Calculated properties

r2SCAN gives an O vacancy near the interface of amorphous La2O3 on amorphous HfO2 (0.5 Å into the amorphous HfO2 from interface 1) (remark: one site in one model; shallow levels aren't counted; a lower structure may be missing) a stable charge with the Fermi level at the VBM of amorphous La2O3 of 2 e and a stable charge with the Fermi level at the CBM of amorphous La2O3 of -1 e.
TASK gives defect complex of an oxygen vacancy and an added fluorine atom near the a-La2O3/a-SiO2 heterointerface (1.8 Å deep in a-La2O3, measured from interface 1) (remark: one site in one model; shallow levels aren't counted; includes a wider rearrangement of the stack) a stable charge with the Fermi level at the VBM of amorphous La2O3 of 3 e and a stable charge with the Fermi level at the CBM of amorphous La2O3 of -1 e.